DFT results

- the Σ7 (111) twist grain boundary in fcc Rh: DFT (r2SCAN) nearest-neighbour Rh–Rh spacing (minimum) 2.44 angstrom